When the platinum telluride PtTe$_{2}$ in P$\bar{3}$m1 is calculated with r²SCAN+rVV10 (remark: without LO-TO splitting), the highest zone-center phonon frequency is 169 cm⁻¹.
When a two-dimensional structure of GeSb$_{2}$Se$_{2}$Te$_{2}$ is calculated with LDA (remark: doubtful), the ionization potential is 4.69 eV.
When the cadmium cobalt oxide CdCoO$_{2}$ in P$\bar{4}$m2 (+1% [110] uniaxial strain) is calculated with LAK, the net magnetic moment is 0.00 μB per atom.
We ran GFN1-xTB (tight binding) on the cobalt silicide CoSi in P6$_{3}$/mmc (initially NiAs-type) and found that its volume is 12.9 Å³ per atom.
We ran r2SCAN on the lead hafnium titanium oxide Pb$_{3}$HfTi$_{2}$O$_{9}$ in Cmmm (at p = 8 GPa) and found that its longest distance from O to its first shell of neighbours is 2.045 Å and its change in volume is -3.987 %.
We ran rVV10 on the scandium indium phosphide ScInP$_{2}$ in P4/mmm and found that its calculated band gap is 0.00 eV.
We ran PBE0@PBE on Mg3Cd2Zn3Te8 in Cmm2 and found that its calculated band gap is 2.93 eV.
We ran PET-OMat-S (machine-learned potential) on SbNi$_{2}$AlO$_{6}$ in R3 (biaxial ε$_{∥}$ = +1%, (0001) plane) and found that its volume is 10.4 Å³ per atom.